Computed values

Formula, Method, Remark, Energy barrier for migration of the pair formed by Si on an Al site and an Al vacancy [eV]
diffusion of silicon in bulk aluminum, RPBE, the same calculation in r2SCAN missed its lab check, 0.52